{"formula": "Ruddlesden-Popper Sr4Ti3O10 with 2 Hf for Ti in 2 formula units", "case": "lowest arrangement found, stress-free, space group P21/c", "xc": "r2SCAN+rVV10", "remark": "not checked against measurements; the Ruddlesden-Popper cell can't hold tilts that may lower it; its symmetry isn't settled", "largest displacement of O from its ideal site [Å]": 0.52}
{"formula": "Na-substituted perovskite KTaO3 (1 Na on K sites per 8 formula units)", "case": "stress-free, space group Pm-3m", "xc": "r2SCAN+rVV10", "remark": "not checked against measurements", "largest displacement of O from its ideal site [Å]": 0.02}